Compound & Case & Method & Remark & Mean polar angle of the tail axes w.r.t. the surface normal [degrees] \\
\hline
bare anatase TiO2(101) & ordered monolayer of the thiol C12H26S (R-SH → RS* + H*, R = dodecyl, H* on a surface anion), 5.17 molecules per nm², 2 per cell & rev-vdW-DF2 & this kind of calculation missed its lab check; such tilts were far too large; protons moved, so the layer isn't quite the equation's product & 30.5 \\
H–Si(100)-2×1 (two H per dimer, one on each Si) & ordered monolayer of the alkene C14H12 (Si-H* + R-CH=CH2 → Si-CH2CH2R*, R = biphenyl-4-yl), molecules packed at 3.38 per nm², 2 to a cell & rev-vdW-DF2 & this kind of calculation missed its lab check; such tilts were far too large & 44.5 \\
bare Au(111) & ordered monolayer of the thiol C11H24S (R-SH → RS* + ½ H2, R = undecyl), 3.92 molecules per nm², 2 per cell & rev-vdW-DF2 & this kind of calculation missed its lab check; without the metal adatoms that real thiolates bind; such tilts were far too large; without the herringbone reconstruction & 47.5 \\
(0001)-oriented α-Al$_{2}$O$_{3}$ with a hydroxylated surface (15.3 bridging OH sites/nm²) & ordered monolayer of the aminosilane C22H49NSi (O-H* + R-SiMe2(NMe2) → O-SiMe2R* + HNMe2, R = octadecyl), molecules packed at 3.41 per nm², 2 to a cell & rev-vdW-DF2 & this kind of calculation missed its lab check; such tilts were far too large & 50 \\